{"compound": "orthorhombic RhNi3Mn2Sc2", "space_group": "Fmmm", "method": "HSE06", "remark": "doubtful: the cell isn't fully relaxed", "magnetic moment [μB per atom]": 1.24}
{"compound": "Ti3TaNb2Mn3Ru3", "space_group": "Cmm2", "method": "HSE06", "volume per atom [Å³ per atom]": 14.2}